Relaxed structures from a DFT study of the gas-phase ligand exchange NbH3Cl2 + SiH4 → NbH4Cl + SiH3Cl

They can include metastable forms and fragments. Learned potentials proposed many of the starting structures.

The products' complex (2 Cl, 7 H, 1 Nb and 1 Si atoms, singlet), relaxed in ωB97X-D3(BJ):
11
pbc="F F F"
Nb -0.874 0.363 0.603
Cl 1.219 -1.317 -2.691
Cl -2.254 -1.266 1.356
H 0.892 0.257 0.849
H -1.617 1.862 0.958
H -0.194 1.246 1.912
Si 1.181 -0.662 -0.715
H 2.542 -0.129 -0.542
H 0.77 -1.862 0.06
H -0.124 0.221 -1.09
H -1.54 1.286 -0.7
